compound & system & functional & remark & contribution of the assigned motion to the band [%] \\
\hline
alpha-cristobalite SiO2 (101) surface carrying 4.9 × 10¹⁴ single silanols/cm² & band of the bend of OH bonded to Si (mixed with the Si-O stretch of OH bonded to Si; motion of the slab's own bonds; the lower in wavenumber of 2 such; one mode per cell) at the reacting site after the step O-SiMe3* + Sn(NMe2)4 → O-Sn(NMe2)3* + SiMe3(NMe2) (earlier: SiMe3(NMe2) binds at O-H and loses NMe2 as HNMe2), cell covering 1.6 square nanometres & r2SCAN+rVV10 & the product may have lower forms & 51 \\